Computed values

1. (100)-oriented monoclinic As2SeS2 surface in P2_1/c, outermost layer S, subsurface As: r2SCAN+rVV10 specific surface energy 0.18 J m-2
2. (001)-oriented orthorhombic SrSi6 surface in Cmcm, outermost layer a half layer of Sr, subsurface Si: DFT (r2SCAN) specific surface energy 0.71 J m-2